## ScIn<sub>3</sub>S<sub>6</sub> [R-3]
PBEsol results
remark: doubtful
hole effective mass m<sub>h</sub>* harmonically averaged over directions: 0.876 mₑ

## NaLiZnO2 [P3m1], -2.4% uniaxial strain along [0001]
PBEsol results
hole effective mass m<sub>h</sub>* harmonically averaged over directions: 1.006 mₑ
strain energy per atom: 2.295 meV atom⁻¹
stress along the uniaxial loading direction (positive for tension): -2.593 GPa

## CHN<sub>5</sub>O<sub>3</sub> [Cc], [001] axis strained by -2.4%, remaining dimensions unchanged
HSE06+D3 results
remark: doubtful
hole effective mass m<sub>h</sub>* harmonically averaged over directions: 4.790 mₑ

## C<sub>10</sub>H<sub>3</sub>Br<sub>2</sub>Cl<sub>2</sub>IN<sub>2</sub> [P1], under 1 GPa
rVV10 results
remark: doubtful
hole effective mass m<sub>h</sub>* harmonically averaged over directions: 7.118 mₑ

## C<sub>4</sub>H<sub>10</sub>Cl<sub>2</sub>N<sub>10</sub>Zn [C2/c]
rVV10 results
remark: doubtful
hole effective mass m<sub>h</sub>* harmonically averaged over directions: 6.747 mₑ

## Ta<sub>2</sub>Se<sub>5</sub> [Pmmn], -3% biaxial (001) strain at constant perpendicular cell length
GLLB-SC results
hole effective mass m<sub>h</sub>* harmonically averaged over directions: 0.588 mₑ

## Li<sub>10</sub>Zn<sub>4</sub>O<sub>9</sub> [P4<sub>2</sub>/nmc], +1.5% biaxial (001) strain at constant perpendicular cell length
r2SCAN results
hole effective mass m<sub>h</sub>* harmonically averaged over directions: 1.876 mₑ
strain energy per atom: 3.209 meV atom⁻¹
mean in-plane stress σ<sub>∥</sub> (positive = tensile): 3.540 GPa

## C<sub>7</sub>H<sub>3</sub>ClN<sub>2</sub>O<sub>2</sub> [P-1]
r2SCAN+D3(BJ)-ATM results
remark: doubtful
hole effective mass m<sub>h</sub>* harmonically averaged over directions: 3.296 mₑ

## Pb<sub>3</sub>Sb<sub>2</sub>O<sub>8</sub> [C2/m], biaxially strained by +3% in the (001) plane
rev-vdW-DF2 results
hole effective mass m<sub>h</sub>* harmonically averaged over directions: 1.482 mₑ
strain energy per atom: 5.113 meV atom⁻¹
mean in-plane stress σ<sub>∥</sub> (positive = tensile): 1.775 GPa

## KMnCl3 [Pm-3m]
PBEsol results
hole effective mass m<sub>h</sub>* harmonically averaged over directions: 0.996 mₑ
largest local magnetic moment (spin contribution): 4.274 Bohr magnetons
lab value: KMnCl3 (β, Pnma): ordered moment = 3.78 μB (for Mn, spiral magnetic structure)

## ordered Ga<sub>0.875</sub>Al<sub>0.125</sub>Se<sub>0.625</sub>S<sub>0.375</sub> [P3m1], sheared by +6.75% between the [1-100] and [11-20] axes
rev-vdW-DF2 results
hole effective mass m<sub>h</sub>* harmonically averaged over directions: 0.296 mₑ
strain energy per atom: 12.05 meV atom⁻¹
shear stress component: 2.396 GPa

## Cs2CdSi [Cmcm]
r2SCAN results
hole effective mass m<sub>h</sub>* harmonically averaged over directions: 0.501 mₑ

## Sr2CN2Cl2 [P-3m1]
optB86b-vdW results
remark: doubtful
hole effective mass m<sub>h</sub>* harmonically averaged over directions: 3.222 mₑ

## ordered SnS<sub>0.5</sub>Se<sub>0.5</sub> [Pmc2<sub>1</sub>]
rev-vdW-DF2 results
hole effective mass m<sub>h</sub>* harmonically averaged over directions: 0.460 mₑ

## C7H7NO2S4 [P21/c]
rVV10 results
remark: doubtful
hole effective mass m<sub>h</sub>* harmonically averaged over directions: 4.384 mₑ

## ZnBr3 [C2], on the lattice of CdBr3
LDA results
hole effective mass m<sub>h</sub>* harmonically averaged over directions: 2.337 mₑ